First-principles data

Crystal; Symmetry; Case; Method; Remark; Nearest-neighbour distance d_NN of W (neighbour: O), charge -3 [Å]; Δr(W) from the lattice site, q = -3 [Å]; Nearest-neighbour distance d_NN of W (neighbour: O), charge -4 [Å]; Δr(W) from the lattice site, q = -4 [Å]
HZO; P-1, no. 2; tungsten-on-zirconium substitution (WZr), ordered phase of the alloy; DD-RSH-CAM; this charge state isn't settled; 2.05; 0.65; 2.09; 0.67